Relaxed structures from a DFT study of these cases:
- a 2-atom Ag cluster on bare RuO2(110)
- a single Ag adatom on bare RuO2(110)
- a 3-atom Ag cluster on bare RuO2(110)
- a 4-atom Ag cluster on bare RuO2(110)
- a 5-atom Ag cluster on bare RuO2(110)
- a 6-atom Ag cluster on bare RuO2(110)

They can include metastable forms and reference structures, such as a clean host or a free molecule. Learned potentials proposed many of the starting structures, and made any amorphous part.

A slab (Ag6O72Ru36, net moment 3.7 μB), relaxed in PBEsol with the first 36 atoms held:
114
Lattice="11.253 0 0 -4.1649 10.4539 0 0 0 27.3" pbc="T T F"
O 0 0 2
O 8.684 1.742 2
O 6.114 3.484 2
O 3.544 5.227 2
O 0.975 6.969 2
O -1.595 8.711 2
O 2.367 0.725 3.229
Ru 4.342 0.871 3.229
Ru 9.968 0.871 3.229
O 6.316 1.017 3.229
O -0.202 2.467 3.229
Ru 1.772 2.613 3.229
Ru 7.399 2.613 3.229
O 3.747 2.759 3.229
O 8.481 4.21 3.229
Ru -0.797 4.356 3.229
Ru 4.829 4.356 3.229
O 1.177 4.502 3.229
O 5.912 5.952 3.229
Ru 2.259 6.098 3.229
Ru 7.886 6.098 3.229
O -1.393 6.244 3.229
O 3.342 7.694 3.229
Ru -0.31 7.84 3.229
Ru 5.316 7.84 3.229
O 7.291 7.986 3.229
O 0.772 9.437 3.229
Ru -2.88 9.582 3.229
Ru 2.747 9.582 3.229
O 4.721 9.728 3.229
O 0 0 4.457
O 8.684 1.742 4.457
O 6.114 3.484 4.457
O 3.544 5.227 4.457
O 0.975 6.969 4.457
O -1.595 8.711 4.457
O 4.346 0.868 5.111
O 1.772 2.614 5.108
O -0.799 4.356 5.11
O 7.887 6.096 5.11
O 5.314 7.84 5.113
O 2.746 9.581 5.113
Ru 3.058 1.742 6.311
Ru 0.486 3.485 6.316
Ru -2.082 5.227 6.32
Ru 6.601 6.97 6.318
Ru 4.029 8.713 6.33
Ru 1.467 10.45 6.325
O 1.973 0.137 6.366
O 6.721 1.605 6.388
Ru 8.688 1.74 6.407
O -0.599 1.881 6.369
O 4.147 3.344 6.365
Ru 6.113 3.485 6.402
O 8.082 3.619 6.384
O 1.575 5.087 6.369
Ru 3.548 5.226 6.383
O 5.516 5.364 6.369
O -0.991 6.834 6.384
Ru 0.978 6.965 6.407
O 2.943 7.108 6.38
O 7.691 8.572 6.37
Ru -1.595 8.713 6.402
O 0.376 8.844 6.388
O 5.118 10.316 6.381
Ru -4.162 10.451 6.383
O 4.338 0.873 7.53
O 1.772 2.614 7.533
O -0.795 4.353 7.538
O 7.887 6.096 7.534
O 5.318 7.838 7.536
O 2.744 9.583 7.551
O 0.015 0 8.288
O 8.684 1.755 8.341
O 6.105 3.484 8.331
O 3.55 5.213 8.289
O 0.964 6.966 8.341
O -1.598 8.721 8.331
Ru 4.324 0.883 9.399
Ru 1.762 2.62 9.396
Ru -0.785 4.348 9.409
Ru 7.894 6.093 9.402
Ru 5.324 7.835 9.438
O 6.28 1.004 9.542
O 8.507 4.228 9.549
O 3.362 7.694 9.504
O 0.771 9.475 9.542
Ru 2.75 9.58 9.464
O 4.729 9.71 9.504
O 2.363 0.762 9.567
Ru 10.004 0.844 9.575
O -0.19 2.474 9.565
Ru 7.389 2.619 9.579
O 3.711 2.75 9.566
Ru 4.791 4.383 9.609
O 1.176 4.487 9.566
O 5.933 5.969 9.555
Ru 2.298 6.075 9.575
O -1.4 6.213 9.55
Ru -0.319 7.848 9.579
O 7.282 7.96 9.555
Ru -2.92 9.608 9.609
O 6.095 3.501 10.638
O -1.617 8.724 10.638
O 8.66 1.683 10.752
O 1.021 7.013 10.752
O 3.593 5.292 10.895
O 7.046 10.384 10.895
Ag 7.721 0.19 11.978
Ag 2.06 8.438 11.978
Ag 4.504 6.759 12.086
Ag 6.02 8.994 12.086
Ag 3.941 8.773 13.841
Ag 6.166 7.264 14.126

A slab (Ag6O72Ru36, net moment 3.3 μB), relaxed in PBEsol with the first 36 atoms held:
114
Lattice="11.253 0 0 -4.1649 10.4539 0 0 0 27.3" pbc="T T F"
O 0 0 2
O 8.684 1.742 2
O 6.114 3.484 2
O 3.544 5.227 2
O 0.975 6.969 2
O -1.595 8.711 2
O 2.367 0.725 3.229
Ru 4.342 0.871 3.229
Ru 9.968 0.871 3.229
O 6.316 1.017 3.229
O -0.202 2.467 3.229
Ru 1.772 2.613 3.229
Ru 7.399 2.613 3.229
O 3.747 2.759 3.229
O 8.481 4.21 3.229
Ru -0.797 4.356 3.229
Ru 4.829 4.356 3.229
O 1.177 4.502 3.229
O 5.912 5.952 3.229
Ru 2.259 6.098 3.229
Ru 7.886 6.098 3.229
O -1.393 6.244 3.229
O 3.342 7.694 3.229
Ru -0.31 7.84 3.229
Ru 5.316 7.84 3.229
O 7.291 7.986 3.229
O 0.772 9.437 3.229
Ru -2.88 9.582 3.229
Ru 2.747 9.582 3.229
O 4.721 9.728 3.229
O 0 0 4.457
O 8.684 1.742 4.457
O 6.114 3.484 4.457
O 3.544 5.227 4.457
O 0.975 6.969 4.457
O -1.595 8.711 4.457
O 4.346 0.869 5.109
O 1.776 2.624 5.106
O -0.801 4.361 5.107
O 7.887 6.1 5.11
O 5.315 7.838 5.112
O 2.752 9.58 5.112
Ru 3.06 1.747 6.308
Ru 0.487 3.49 6.312
Ru -2.084 5.23 6.318
Ru 6.603 6.969 6.32
Ru 4.029 8.71 6.323
Ru 1.469 10.449 6.324
Ru 0.001 0.002 6.402
O 1.968 0.143 6.368
O 6.719 1.605 6.381
Ru 8.69 1.739 6.386
O -0.595 1.879 6.366
O 4.153 3.349 6.378
Ru 6.12 3.484 6.405
O 8.088 3.621 6.368
O 1.573 5.095 6.379
Ru 3.543 5.23 6.391
O 5.514 5.365 6.374
O -0.994 6.834 6.381
Ru 0.971 6.971 6.42
O 2.937 7.11 6.381
O 7.688 8.578 6.374
Ru -1.595 8.717 6.389
O 0.376 8.848 6.379
O 5.121 10.314 6.37
O 4.351 0.864 7.511
O 1.76 2.623 7.515
O -0.798 4.361 7.534
O 7.882 6.092 7.543
O 5.321 7.841 7.536
O 2.748 9.574 7.55
O 11.242 0.002 8.334
O 8.711 1.737 8.302
O 6.148 3.514 8.338
O 3.538 5.241 8.307
O -1.605 8.719 8.303
O 0.972 6.976 8.37
Ru 4.343 0.885 9.403
Ru 1.761 2.616 9.404
O 3.741 2.761 9.409
Ru -0.802 4.372 9.402
Ru 7.889 6.092 9.414
Ru 5.325 7.838 9.401
O 2.371 0.752 9.48
O 6.315 1.006 9.483
O 1.152 4.487 9.539
O 0.774 9.468 9.52
Ru 2.75 9.577 9.468
Ru 9.958 0.888 9.61
O -0.198 2.51 9.58
Ru 7.439 2.593 9.56
O 8.502 4.221 9.563
Ru 4.81 4.371 9.553
O 5.917 5.974 9.572
Ru 2.277 6.068 9.601
O -1.411 6.247 9.57
O 3.378 7.686 9.585
Ru -0.346 7.882 9.594
O 7.289 7.954 9.567
Ru -2.866 9.57 9.59
O 4.715 9.702 9.566
O 0.015 0.013 10.636
O 6.106 3.453 10.7
O 0.995 7.013 10.739
O 3.45 5.049 10.827
O 8.653 1.672 10.866
O -1.548 8.859 10.869
Ag 2.915 3.104 11.918
Ag 3.278 0.238 11.969
Ag 7.554 0.256 12.045
Ag 5.323 1.956 12.003
Ag 1.867 8.533 11.955
Ag 1.244 10.395 13.71

A slab (Ag6O72Ru36, net moment 8.4 μB), relaxed in r2SCAN+rVV10 with the first 36 atoms held:
114
Lattice="11.253 0 0 -4.1649 10.4539 0 0 0 27.3" pbc="T T F"
O 0 0 2
O 8.684 1.742 2
O 6.114 3.484 2
O 3.544 5.227 2
O 0.975 6.969 2
O -1.595 8.711 2
O 2.367 0.725 3.229
Ru 4.342 0.871 3.229
Ru 9.968 0.871 3.229
O 6.316 1.017 3.229
O -0.202 2.467 3.229
Ru 1.772 2.613 3.229
Ru 7.399 2.613 3.229
O 3.747 2.759 3.229
O 8.481 4.21 3.229
Ru -0.797 4.356 3.229
Ru 4.829 4.356 3.229
O 1.177 4.502 3.229
O 5.912 5.952 3.229
Ru 2.259 6.098 3.229
Ru 7.886 6.098 3.229
O -1.393 6.244 3.229
O 3.342 7.694 3.229
Ru -0.31 7.84 3.229
Ru 5.316 7.84 3.229
O 7.291 7.986 3.229
O 0.772 9.437 3.229
Ru -2.88 9.582 3.229
Ru 2.747 9.582 3.229
O 4.721 9.728 3.229
O 0 0 4.457
O 8.684 1.742 4.457
O 6.114 3.484 4.457
O 3.544 5.227 4.457
O 0.975 6.969 4.457
O -1.595 8.711 4.457
O 4.347 0.867 5.101
O 1.772 2.613 5.104
O -0.802 4.359 5.101
O 7.884 6.1 5.102
O 5.317 7.84 5.103
O 2.749 9.581 5.102
Ru 5.625 0.001 6.332
Ru 3.064 1.738 6.328
Ru 0.481 3.489 6.328
Ru -2.081 5.226 6.332
Ru 6.601 6.97 6.33
Ru 4.032 8.711 6.329
Ru 0 -0.001 6.417
O 1.977 0.143 6.387
O 6.707 1.595 6.371
Ru 8.679 1.744 6.417
O -0.599 1.889 6.387
O 4.143 3.338 6.388
Ru 6.119 3.483 6.415
O 8.091 3.631 6.37
O 1.568 5.084 6.387
Ru 3.545 5.228 6.419
O 5.522 5.371 6.387
O -1 6.82 6.371
Ru 0.971 6.973 6.414
O 2.946 7.117 6.387
O 7.686 8.563 6.388
Ru -1.592 8.708 6.417
O 0.379 8.86 6.37
O 5.111 10.31 6.388
O 1.773 2.614 7.531
O 4.357 0.86 7.573
O -0.814 4.365 7.574
O 7.888 6.097 7.572
O 5.316 7.839 7.573
O 2.745 9.584 7.572
O 8.641 1.754 8.348
O 6.16 3.471 8.345
O 0.945 7.007 8.343
O -1.567 8.677 8.348
O 7.07 10.427 8.347
O 3.562 5.254 8.35
Ru 1.773 2.614 9.403
Ru 7.885 6.101 9.426
Ru 5.316 7.839 9.427
Ru 2.75 9.582 9.426
O 2.36 0.727 9.48
Ru 4.339 0.871 9.467
O -0.197 2.461 9.479
O 3.743 2.764 9.478
Ru -0.796 4.353 9.467
O 1.182 4.5 9.478
Ru 9.963 0.867 9.593
Ru 4.838 4.357 9.592
O 5.921 5.961 9.621
Ru 2.256 6.108 9.592
O -1.412 6.23 9.648
O 3.346 7.707 9.621
O 7.284 7.975 9.621
Ru -2.881 9.576 9.593
O 4.714 9.718 9.622
O 6.312 0.993 9.651
Ru 7.397 2.614 9.681
O 8.482 4.236 9.652
Ru -0.306 7.838 9.678
O 0.797 9.447 9.65
O 0.038 0.055 10.827
O 3.506 5.171 10.816
O 8.68 1.782 10.864
O 6.117 3.442 10.871
O 0.934 6.959 10.874
O -1.555 8.719 10.86
Ag 4.759 2.157 12.04
Ag -1.217 3.064 12.039
Ag 0.225 5.235 12.042
Ag -0.847 10.439 12.038
Ag 1.059 1.535 12.083
Ag 2.489 3.694 12.081

A slab (Ag6O72Ru36, net moment 4.8 μB), relaxed in RPBE with the first 36 atoms held:
114
Lattice="11.253 0 0 -4.1649 10.4539 0 0 0 27.3" pbc="T T F"
O 0 0 2
O 8.684 1.742 2
O 6.114 3.484 2
O 3.544 5.227 2
O 0.975 6.969 2
O -1.595 8.711 2
O 2.367 0.725 3.229
Ru 4.342 0.871 3.229
Ru 9.968 0.871 3.229
O 6.316 1.017 3.229
O -0.202 2.467 3.229
Ru 1.772 2.613 3.229
Ru 7.399 2.613 3.229
O 3.747 2.759 3.229
O 8.481 4.21 3.229
Ru -0.797 4.356 3.229
Ru 4.829 4.356 3.229
O 1.177 4.502 3.229
O 5.912 5.952 3.229
Ru 2.259 6.098 3.229
Ru 7.886 6.098 3.229
O -1.393 6.244 3.229
O 3.342 7.694 3.229
Ru -0.31 7.84 3.229
Ru 5.316 7.84 3.229
O 7.291 7.986 3.229
O 0.772 9.437 3.229
Ru -2.88 9.582 3.229
Ru 2.747 9.582 3.229
O 4.721 9.728 3.229
O 0 0 4.457
O 8.684 1.742 4.457
O 6.114 3.484 4.457
O 3.544 5.227 4.457
O 0.975 6.969 4.457
O -1.595 8.711 4.457
O 4.349 0.866 5.15
O 1.772 2.613 5.148
O -0.805 4.36 5.15
O 5.316 7.84 5.142
O 7.892 6.094 5.15
O 2.741 9.586 5.15
Ru 0.001 0.001 6.436
Ru 5.623 0.002 6.411
O 1.978 0.14 6.432
Ru 3.066 1.736 6.392
O -0.602 1.889 6.433
O 4.146 3.338 6.432
Ru 0.479 3.49 6.392
O 1.567 5.087 6.431
Ru -2.079 5.224 6.411
Ru 3.544 5.226 6.436
O 5.521 5.367 6.429
Ru 6.603 6.968 6.387
O 2.944 7.115 6.428
O 7.689 8.566 6.428
Ru 4.03 8.713 6.387
O 5.112 10.313 6.429
O 6.714 1.607 6.469
Ru 8.686 1.739 6.491
Ru 6.112 3.488 6.49
O 8.083 3.619 6.47
O -0.991 6.832 6.468
Ru 0.979 6.968 6.488
Ru -1.599 8.712 6.488
O 0.371 8.848 6.468
O 1.772 2.613 7.627
O 5.317 7.84 7.65
O 4.346 0.869 7.676
O -0.802 4.358 7.677
O 7.88 6.102 7.661
O 2.753 9.579 7.661
O 3.551 5.236 8.367
O 7.081 10.444 8.367
O 8.69 1.73 8.477
O 6.107 3.496 8.477
O 0.989 6.967 8.473
O -1.61 8.713 8.473
Ru 1.772 2.613 9.533
Ru 5.316 7.84 9.537
Ru 4.339 0.873 9.63
Ru -0.794 4.353 9.63
Ru 7.873 6.106 9.562
Ru 2.76 9.574 9.562
O 2.357 0.747 9.672
O 6.317 0.988 9.736
O -0.177 2.465 9.673
Ru 7.398 2.613 9.741
O 3.721 2.761 9.674
O 8.48 4.238 9.736
O 1.188 4.479 9.672
O 5.908 5.976 9.747
O -1.419 6.233 9.731
O 3.366 7.701 9.744
Ru -0.31 7.84 9.732
O 7.267 7.979 9.745
O 0.798 9.446 9.731
O 4.724 9.704 9.747
Ru 10.052 0.815 9.777
Ru 4.745 4.411 9.776
Ru 2.342 6.042 9.773
Ru -2.962 9.638 9.774
O 8.756 1.756 10.929
O 6.04 3.47 10.928
O 0.99 6.905 10.924
O -1.61 8.774 10.925
O 0.017 0.019 11.165
O 3.527 5.207 11.163
Ag 4.835 2.137 12.361
Ag 9.961 3.089 12.361
Ag 0.144 5.345 12.361
Ag -0.765 10.335 12.361
Ag 1.066 1.491 12.533
Ag 2.477 3.734 12.53

A slab (Ag6O72Ru36, net moment 9.6 μB), relaxed in r2SCAN+rVV10 with the first 36 atoms held:
114
Lattice="11.253 0 0 -4.1649 10.4539 0 0 0 27.3" pbc="T T F"
O 0 0 2
O 8.684 1.742 2
O 6.114 3.484 2
O 3.544 5.227 2
O 0.975 6.969 2
O -1.595 8.711 2
O 2.367 0.725 3.229
Ru 4.342 0.871 3.229
Ru 9.968 0.871 3.229
O 6.316 1.017 3.229
O -0.202 2.467 3.229
Ru 1.772 2.613 3.229
Ru 7.399 2.613 3.229
O 3.747 2.759 3.229
O 8.481 4.21 3.229
Ru -0.797 4.356 3.229
Ru 4.829 4.356 3.229
O 1.177 4.502 3.229
O 5.912 5.952 3.229
Ru 2.259 6.098 3.229
Ru 7.886 6.098 3.229
O -1.393 6.244 3.229
O 3.342 7.694 3.229
Ru -0.31 7.84 3.229
Ru 5.316 7.84 3.229
O 7.291 7.986 3.229
O 0.772 9.437 3.229
Ru -2.88 9.582 3.229
Ru 2.747 9.582 3.229
O 4.721 9.728 3.229
O 0 0 4.457
O 8.684 1.742 4.457
O 6.114 3.484 4.457
O 3.544 5.227 4.457
O 0.975 6.969 4.457
O -1.595 8.711 4.457
O 4.343 0.87 5.103
O 1.772 2.614 5.102
O -0.796 4.355 5.102
O 7.886 6.098 5.101
O 5.313 7.842 5.105
O 2.748 9.582 5.105
Ru 3.057 1.742 6.325
Ru 0.488 3.484 6.33
Ru -2.082 5.227 6.327
Ru 6.6 6.97 6.327
Ru 4.027 8.714 6.344
Ru 1.467 10.45 6.333
Ru 0.003 -0.001 6.416
O 1.977 0.144 6.375
O 6.71 1.596 6.38
Ru 8.682 1.745 6.416
O -0.595 1.888 6.387
O 4.141 3.337 6.375
Ru 6.114 3.484 6.405
O 8.087 3.632 6.374
O 1.57 5.081 6.387
Ru 3.546 5.225 6.416
O 5.519 5.372 6.379
O -1.001 6.824 6.374
Ru 0.972 6.969 6.416
O 2.947 7.114 6.394
O 7.684 8.566 6.38
Ru -1.595 8.711 6.405
O 0.38 8.857 6.38
O 5.114 10.31 6.394
O 4.342 0.871 7.564
O 1.774 2.612 7.569
O -0.797 4.356 7.568
O 7.888 6.097 7.566
O 5.317 7.839 7.559
O 2.742 9.585 7.58
O 6.117 3.485 8.339
O -1.594 8.709 8.339
O 8.667 1.766 8.35
O 3.56 5.199 8.35
O 0.946 6.976 8.35
O -4.134 10.449 8.351
Ru 4.337 0.874 9.416
Ru 1.773 2.613 9.424
Ru -0.792 4.352 9.422
Ru 7.9 6.089 9.419
Ru 5.332 7.83 9.437
O 3.356 7.689 9.543
Ru 2.751 9.58 9.475
O 4.731 9.717 9.543
O 2.381 0.744 9.62
Ru 9.971 0.878 9.582
O 6.292 1.008 9.614
O -0.194 2.475 9.604
O 3.734 2.74 9.62
O 8.502 4.223 9.622
Ru 4.848 4.337 9.648
O 1.173 4.491 9.604
O 5.94 5.956 9.611
Ru 2.254 6.093 9.582
O -1.397 6.219 9.622
O 7.297 7.959 9.611
O 0.772 9.463 9.614
Ru -2.856 9.573 9.648
Ru 7.383 2.625 9.66
Ru -0.327 7.85 9.66
O 8.641 1.74 10.839
O 6.12 3.486 10.812
O 3.585 5.236 10.831
O 0.961 7.009 10.838
O -1.595 8.704 10.811
O 7.095 10.413 10.831
Ag 7.679 0.217 12.038
Ag 4.519 6.71 12.047
Ag 2.02 8.466 12.038
Ag 6.071 8.999 12.047
Ag 4.014 8.723 13.809
Ag 6.296 7.176 13.993

A slab (Ag6O72Ru36, net moment 4.5 μB), relaxed in RPBE with the first 36 atoms held:
114
Lattice="11.253 0 0 -4.1649 10.4539 0 0 0 27.3" pbc="T T F"
O 0 0 2
O 8.684 1.742 2
O 6.114 3.484 2
O 3.544 5.227 2
O 0.975 6.969 2
O -1.595 8.711 2
O 2.367 0.725 3.229
Ru 4.342 0.871 3.229
Ru 9.968 0.871 3.229
O 6.316 1.017 3.229
O -0.202 2.467 3.229
Ru 1.772 2.613 3.229
Ru 7.399 2.613 3.229
O 3.747 2.759 3.229
O 8.481 4.21 3.229
Ru -0.797 4.356 3.229
Ru 4.829 4.356 3.229
O 1.177 4.502 3.229
O 5.912 5.952 3.229
Ru 2.259 6.098 3.229
Ru 7.886 6.098 3.229
O -1.393 6.244 3.229
O 3.342 7.694 3.229
Ru -0.31 7.84 3.229
Ru 5.316 7.84 3.229
O 7.291 7.986 3.229
O 0.772 9.437 3.229
Ru -2.88 9.582 3.229
Ru 2.747 9.582 3.229
O 4.721 9.728 3.229
O 0 0 4.457
O 8.684 1.742 4.457
O 6.114 3.484 4.457
O 3.544 5.227 4.457
O 0.975 6.969 4.457
O -1.595 8.711 4.457
O 4.348 0.867 5.149
O 1.771 2.614 5.143
O -0.801 4.358 5.148
O 7.891 6.095 5.147
O 5.314 7.842 5.147
O 2.743 9.584 5.151
O 1.977 0.14 6.429
Ru 3.059 1.741 6.385
O -0.598 1.886 6.436
O 4.146 3.338 6.429
Ru 0.485 3.486 6.389
O 1.571 5.084 6.436
Ru -2.081 5.226 6.4
Ru 3.548 5.225 6.448
O 5.52 5.367 6.43
Ru 6.602 6.968 6.388
O 2.945 7.113 6.442
O 7.689 8.566 6.431
Ru 4.027 8.714 6.401
O 5.114 10.312 6.442
Ru -4.161 10.451 6.448
Ru 1.466 10.451 6.406
O 6.719 1.603 6.463
Ru 8.69 1.74 6.488
Ru 6.112 3.485 6.481
O 8.083 3.62 6.461
O -0.992 6.832 6.461
Ru 0.979 6.964 6.488
Ru -1.596 8.713 6.481
O 0.377 8.846 6.464
O 5.317 7.84 7.647
O 4.335 0.876 7.654
O 1.771 2.614 7.653
O -0.792 4.352 7.665
O 7.885 6.098 7.657
O 2.747 9.582 7.674
O 3.551 5.218 8.393
O -4.154 10.451 8.393
O 8.695 1.745 8.471
O 6.098 3.49 8.455
O 0.977 6.958 8.471
O -1.607 8.724 8.455
Ru 1.76 2.621 9.541
Ru 4.318 0.887 9.554
Ru -0.783 4.346 9.567
Ru 7.889 6.096 9.557
Ru 5.321 7.837 9.561
Ru 2.747 9.582 9.618
O 6.28 1.008 9.709
Ru 7.386 2.62 9.739
O 8.505 4.226 9.721
O 5.922 5.974 9.731
O -1.399 6.216 9.722
O 3.365 7.699 9.7
Ru -0.321 7.849 9.74
O 7.274 7.968 9.731
O 0.767 9.474 9.709
O 4.726 9.705 9.7
O 2.352 0.764 9.754
Ru 10.029 0.816 9.773
O -0.188 2.47 9.757
O 3.705 2.759 9.753
Ru 4.761 4.408 9.8
O 1.18 4.488 9.758
Ru 2.332 6.062 9.773
Ru -2.954 9.626 9.8
O 6.083 3.513 10.836
O -1.633 8.73 10.836
O 8.672 1.678 10.951
O 1.03 7.003 10.951
O 3.587 5.277 11.177
O 7.057 10.395 11.177
Ag 7.686 0.257 12.364
Ag 1.985 8.446 12.364
Ag 4.534 6.679 12.548
Ag 6.104 8.997 12.548
Ag 3.902 8.799 14.328
Ag 6.229 7.221 14.69
